At the DFT (r2SCAN) level, an O atom (bonded to 2 In and 1 Zn; to 2 In and 2 Zn without the defect; 3.58 Å from the defect) at interstitial H (charge -1; as a hydroxyl; nearest metals In at 2.5 Å, In at 2.6 Å, Zn at 2.6 Å, Zn at 2.7 Å and In at 2.9 Å) in amorphous indium gallium zinc oxide with an atomic ratio of In:Ga:Zn = 5:1:6 (remark: not checked against measurements; a learned potential made the glass; it may ionize in a larger cell; metals trap two of the electrons, and in HSE06 such forms are almost never as stable as charge +1; includes a lasting rearrangement of the glass; without the cell's charged background, about 0.2 eV higher per unit of positive charge; with the core hole its sign may differ) shows an initial-state chemical shift of the O 1s binding energy from its mean in the defect-free film of -0.18 eV and a ΔEB(O 1s, initial state) with respect to the same site in the defect-free cell of -0.02 eV.

According to DFT (r2SCAN), an O atom (bonded to 2 Ga and 2 Zn; 4.00 Å from the defect) at interstitial H (charge -1; as H on metal; nearest metals In at 1.8 Å, In at 1.8 Å, Ga at 2.7 Å, Ga at 3.1 Å and In at 3.2 Å) in amorphous InGaZnO4 (remark: not checked against measurements; a learned potential made the glass; usually not the lowest form at this charge; without the cell's charged background, about 0.2 eV higher per unit of positive charge; with the core hole its sign may differ) has an initial-state chemical shift of the O 1s binding energy from its mean in the defect-free film of 0.70 eV and a ΔEB(O 1s, initial state) with respect to the same site in the defect-free cell of 0.00 eV.